First-principles data

PET-OMat-S (machine-learned potential) run on HfZr2N3 (I4/mmm) finished: elastic stiffness c44 = 100.7 GPa
MACE-MPA-0+D3(BJ) (machine-learned potential) run on In₂Ga₆TeSe₇ (P3m1) finished: elastic stiffness c44 = 11.68 GPa
DFT (PBE) run on Ge₃Sn₃N₈ (P6̄) finished: elastic stiffness c44 = 45.38 GPa, highest Γ-point phonon frequency of the simulation cell = 818.3 cm^-1
PET-OMat-S (machine-learned potential) run on In₂PSb (R3m) finished: elastic stiffness c44 = 16.79 GPa
EAM (force field) run on TiWCo₄ (P6̄m2) finished: elastic stiffness c44 = 52.04 GPa
SevenNet-0 (machine-learned potential) run on Ag3PdZn4 (R-3m) finished: elastic stiffness c44 = 14.48 GPa, highest Γ-point phonon frequency of the simulation cell = 185.0 cm^-1, formation energy referenced to the R3̄m phases of AgZn and PdZn = -15.54 meV per atom
PET-OMat-S (machine-learned potential) run on Ge7C (P-3m1) finished: elastic stiffness c44 = 39.87 GPa, Hill-averaged Poisson ratio = 0.232, empirically estimated Vickers hardness = 6.504 GPa
SevenNet-0 (machine-learned potential) run on In₂GaAl₃P₅N (P31m) finished: elastic stiffness c44 = 28.03 GPa, highest Γ-point phonon frequency of the simulation cell = 395.8 cm^-1, formation energy referenced to the P31m phases of In₂GaAl₃N₆ and In₂GaAl₃P₆ = 87.67 meV per atom, Hill-averaged Poisson ratio = 0.332, empirically estimated Vickers hardness = 4.577 GPa, longitudinal wave velocity of the polycrystalline aggregate = 5.683 km/s
PET-OMat-S (machine-learned potential) run on Sr₂SnBiP₂ (P4mm) finished: elastic stiffness c44 = 12.28 GPa
MACE-MPA-0+D3(BJ) (machine-learned potential) run on Al2AsPO8 (I-4) finished: elastic stiffness c44 = 17.20 GPa, highest Γ-point phonon frequency of the simulation cell = 1127 cm^-1, formation energy referenced to the I4̄ phases of AlAsO₄ and AlPO₄ = -0.462 meV per atom, Hill-averaged Poisson ratio = 0.121, longitudinal wave velocity of the polycrystalline aggregate = 4.265 km/s, polycrystalline shear wave velocity = 2.800 km/s
MACE-MPA-0 (machine-learned potential) run on MgScPtSi (P6₃mc) finished: elastic stiffness c44 = 51.75 GPa
PET-OMat-S (machine-learned potential) run on CaMgGe₂Si₂ (R3m) finished: elastic stiffness c44 = 27.09 GPa
rigid-ion Morse (force field) run on Ba₂SrZrTi₂O₉ (P3̄m1) finished: elastic stiffness c44 = 80.36 GPa, highest Γ-point phonon frequency of the simulation cell = 839.5 cm^-1, Hill-averaged Poisson ratio = 0.273, longitudinal wave velocity of the polycrystalline aggregate = 7.026 km/s, polycrystalline shear wave velocity = 3.928 km/s, θ_D from elastic constants = 550.8 K
SevenNet-l3i5 (machine-learned potential) run on BeGeAs₂ (R3m) finished: elastic stiffness c44 = 26.14 GPa
SevenNet-l3i5 (machine-learned potential) run on TiNbRu4Al2 (R-3m) finished: elastic stiffness c44 = 55.83 GPa, Hill-averaged Poisson ratio = 0.362, longitudinal wave velocity of the polycrystalline aggregate = 5.788 km/s, polycrystalline shear wave velocity = 2.693 km/s, θ_D from elastic constants = 369.7 K
PET-OMat-S+D3(BJ) (machine-learned potential) run on BiSbSe3 (R3m) finished: elastic stiffness c44 = 22.13 GPa, Hill-averaged Poisson ratio = 0.288
PET-OMAD-S (machine-learned potential) run on HfWVC3 (P3m1) finished: elastic stiffness c44 = 209.8 GPa
MACE-MPA-0 (machine-learned potential) run on InGaSb₂ (P3m1) finished: elastic stiffness c44 = 19.80 GPa, Hill-averaged Poisson ratio = 0.289, empirically estimated Vickers hardness = 3.292 GPa, longitudinal wave velocity of the polycrystalline aggregate = 3.689 km/s, polycrystalline shear wave velocity = 2.009 km/s, θ_D from elastic constants = 208.2 K
Stillinger-Weber (force field) run on HgZnSSe (R3m) finished: elastic stiffness c44 = 25.63 GPa, Hill-averaged Poisson ratio = 0.323, longitudinal wave velocity of the polycrystalline aggregate = 4.076 km/s, polycrystalline shear wave velocity = 2.083 km/s, θ_D from elastic constants = 240.8 K
SevenNet-0 (machine-learned potential) run on Ni₂GaAl₂ (P3m1) finished: elastic stiffness c44 = 34.06 GPa
PET-OMat-S (machine-learned potential) run on TiTaRuCo (P4mm) finished: elastic stiffness c44 = 78.41 GPa, Hill-averaged Poisson ratio = 0.335
Stillinger-Weber (force field) run on Cd₃HgZn₄Se₈ (R3m) finished: elastic stiffness c44 = 22.78 GPa, highest Γ-point phonon frequency of the simulation cell = 317.6 cm^-1, formation energy referenced to the R3m phases of CdZnSe₂ and HgZnSe₂ = 0.095 meV per atom, Hill-averaged Poisson ratio = 0.298, longitudinal wave velocity of the polycrystalline aggregate = 4.061 km/s, polycrystalline shear wave velocity = 2.180 km/s
PET-MAD-S 1.6 (machine-learned potential) run on Ga₄AlN₅ (I4̄) finished: elastic stiffness c44 = 166.7 GPa, Hill-averaged Poisson ratio = 0.251, empirically estimated Vickers hardness = 17.41 GPa, longitudinal wave velocity of the polycrystalline aggregate = 7.883 km/s, polycrystalline shear wave velocity = 4.545 km/s, θ_D from elastic constants = 671.9 K
rigid-ion Morse (force field) run on MgZnGe₂O₆ (R3) finished: elastic stiffness c44 = 59.94 GPa, highest Γ-point phonon frequency of the simulation cell = 865.0 cm^-1, Hill-averaged Poisson ratio = 0.295, longitudinal wave velocity of the polycrystalline aggregate = 7.432 km/s, polycrystalline shear wave velocity = 4.004 km/s, θ_D from elastic constants = 621.3 K